{"compound": "scandium impurity at the CSL Σ5 (210)[001] symmetric tilt boundary in fcc rhodium", "system": "substituting for Rh 2.8 Å from the boundary plane, one solute atom per 0.81 nm²", "method": "DFT (r2SCAN)", "remark": "this method missed its lab check", "segregation energy from a substitutional site in bulk Rh (negative if bound) [eV]": -0.15}